Calculated properties

Compound	Symmetry	Functional	Calculated band gap [eV]
SrCeNi₂P₂	P3̄m1	HSE06	0.00
BaScBSe4	P21/m	HSE06	1.85